Crystal & Space group & Case & Method & Remark & Result \\
\hline
baddeleyite-type HfO2 & - & iron-for-hafnium substitution (Fe_{Hf}), net spin 5 μB at charge -1 and 4 μB at charge -2 & HISS & such values missed their lab check & PL FWHM (0 K, electron capture, initial charge -1) 0.58 eV \\
β-Si3N4 & - & cadmium-for-silicon substitution (Cd_{Si}), net spin 2 μB at charge 0 and 1 μB at charge -1 & DD-r2SCAN & the spin is unsure; such values missed their lab check & PL FWHM (0 K, electron capture, initial charge 0) 0.58 eV \\
4H-SiC & P6_3mc & phosphorus-for-silicon substitution adjacent to a hydrogen interstitial (P_{Si}–H_{i}), on the hexagonal site of Si, net spin 1 μB at charge +1 and 0 μB at charge 0, in a metastable form at charge +1 & HSE06 & one charge is never the lowest (negative U); such values missed their lab check & PL FWHM (0 K, electron capture, initial charge +1) 0.49 eV \\
c-Si & - & gold on a lattice site adjacent to carbon on a lattice site (Au_{Si}–C_{Si}), net spin 0 μB at charge +1 and 1 μB at charge 0 & DD-r2SCAN & such values missed their lab check & PL FWHM (0 K, electron capture, initial charge +1) 0.11 eV; FWHM at 0 K of the luminescence from hole capture by a centre of charge 0 0.10 eV \\